compound	symmetry	method	result
C3H4FeO5	No. 7	r2SCAN+U+rVV10	hole effective mass along the c axis 20 m_0
double perovskite Ca2LaNbO6	-	DFT-r2SCAN	mh at 10° to the (001) plane normal 2.0 m_0; b-axis hole effective mass 6.5 m_0; hole eff. mass (10° from a) 8.3 m_0
Tl2OsCl6	No. 139	r2SCAN+rVV10	ab-plane hole mass 2.3 m_0
KBiGeS3	No. 11	r2SCAN+rVV10	b-axis hole effective mass 0.34 m_0; effective mass of holes in the [101] direction 3.4 m_0; effective mass of holes at an angle of 16° to [10−1] 20 m_0
C12H8FN3	No. 2	r2SCAN+rVV10	hole effective mass mh* at 7° from the b* axis 7.5 m_0; effective mass of holes at an angle of 29° to [11−1] 17 m_0; effective mass of holes at an angle of 8° to [101] 30 m_0
C8H12ClNO2	No. 9	r2SCAN+rVV10	out-of-plane hole effective mass (⊥ ab) 2.1 m_0; hole effective mass along the a axis 23 m_0; b-axis hole effective mass 38 m_0
CaGeS2	No. 31	DFT-r2SCAN	hole effective mass along the c axis 0.24 m_0; hole effective mass along the a axis 0.45 m_0; b-axis hole effective mass 14 m_0
Sn3Se2I2	No. 12	r2SCAN+rVV10	b-axis hole effective mass 0.14 m_0; mh at 12° to the (001) plane normal 0.37 m_0; hole eff. mass (12° from a) 0.88 m_0